| Crystal | System | Method | Remark | Quadrupole coupling C_Q of ¹⁷O [MHz] |
|---|---|---|---|---|
| glassy InGaZnO$_4$ | O atom (bonded to 1 In and 3 Ga; 2.49 Å from the defect) at interstitial H (charge +1; as a hydroxyl; nearest metals Ga at 2.5 Å, Zn at 2.5 Å, Zn at 2.7 Å, Ga at 2.7 Å and Ga at 2.8 Å) | LAK on r2SCAN geometries | such values missed their lab check; a learned potential made the glass; includes a lasting rearrangement of the glass | -2.90 |